First-principles data

Ti3VAl2N2 in P-6m2 / HSE06 (remark: doubtful: it includes the strain energy of another functional's geometry) / formation enthalpy -1.18 eV atom⁻¹